Simulation summary

CuBe in Pm-3m, No. 221, brittle cleavage parallel to the (211) crystallographic plane
functional: r²SCAN
remark: this method missed its lab check; leaves out plastic flow and lattice trapping
ideally brittle (Griffith) mode I toughness, minimised over crack front orientation: 0.98 MPa m^0.5
highest mode-I Griffith critical stress intensity KG among all crack-front directions: 1.04 MPa m^0.5

vanadium(III) nitride in Fm-3m, No. 225, brittle cleavage parallel to the (110) crystallographic plane
functional: r²SCAN
remark: this method missed its lab check; a lower magnetic state may have been missed; in r2SCAN the structure is unstable, or nearly so, even before it's strained; may depend on the slab's thickness; r2SCAN probably overstates the clean faces' magnetism; leaves out plastic flow and lattice trapping
ideally brittle (Griffith) mode I toughness, minimised over crack front orientation: 1.16 MPa m^0.5
highest mode-I Griffith critical stress intensity KG among all crack-front directions: 1.21 MPa m^0.5